monoclinic CdCu₂S₃SnTe (Cm, no. 8); r2SCAN+D3(BJ); ΔE_mix vs. I4̄2m Cu₂CdSnTe₄ and I4̄2m Cu₂CdSnS₄ 26.82 meV atom⁻¹
monoclinic CdCu₂SSnTe₃ (Cm, no. 8); HSE06 (remark: doubtful: it includes the strain energy of another functional's geometry); ΔE_mix vs. I4̄2m Cu₂CdSnTe₄ and I4̄2m Cu₂CdSnS₄ 20.77 meV atom⁻¹